DFT results

MgV4O8 in C2, No. 5, (001) surface plane, V2O2 termination above O, from the bulk band edges by r2SCAN+U => ionization potential 4.72 eV
GdTa3O9 in C2/m, (100) surface, ending in 2 Ta over O, from the bulk band edges by HSE06 => ionization potential 7.26 eV
B20 RuGe in P2_13, No. 198, (111) surface plane, Ge termination above 3 Ru, from the bulk band edges by HSE06 => ionization potential 4.97 eV
MgAlBO4 in Pnma, (110) surface, ending in BO over 2 O and O, from the bulk band edges by r2SCAN => ionization potential 8.08 eV
UO2Br in Cmcm, No. 63, (010) surface plane, Br termination above UO, from the bulk band edges by r2SCAN+rVV10 => ionization potential 6.77 eV
Ta4Rh5Sb5 in I-4, (110) surface, ending in half a plane of Sb over Rh, from the bulk band edges by HSE06 => ionization potential 5.02 eV
GaAlAsP in R3m, (11-20) surface, ending in GaAlAsP over GaAlAsP, from the bulk band edges by HSE06 => ionization potential 5.73 eV
WN2 (tungsten dinitride) in Fd-3m, No. 227, (311) surface plane, half a layer of N termination above W, from the bulk band edges by r2SCAN => ionization potential 5.59 eV
C14H16Ag2F6N6O8S2 in C2/m, (001) surface, ending in O over 2 H, from the bulk band edges by HSE06 => ionization potential 6.58 eV
MgZnO2 in I-42d, (102) surface, ending in MgZnO2 over MgZnO2, from the bulk band edges by HSE06 => ionization potential 6.87 eV
K3CeP2S8 in P2_1/c, No. 14, (100) surface plane, P termination above 2 S, from the bulk band edges by HSE06 => ionization potential 6.08 eV
SrSiN2 in P2_1/c, No. 14, (010) surface plane, Sr termination above N, from the bulk band edges by r2SCAN => ionization potential 3.80 eV
Ge7Si25 in P1, (001) surface, ending in GeSi3 over GeSi3 and 4 Si, from the bulk band edges by HSE06 => ionization potential 5.18 eV
VS (vanadium monosulfide) in Cmcm, No. 63, (010) surface plane, S termination above 2 V, from the bulk band edges by HSE06 => ionization potential 5.95 eV
Bi3SbTe6 in R-3m, No. 166, (0001) surface plane, 4 Te termination above Bi3Sb, from the bulk band edges by HSE06 => ionization potential 5.13 eV
ZnRhF6 in R-3, (0001) surface, ending in half a plane of Zn over 3 F, from the bulk band edges by r2SCAN => ionization potential 8.61 eV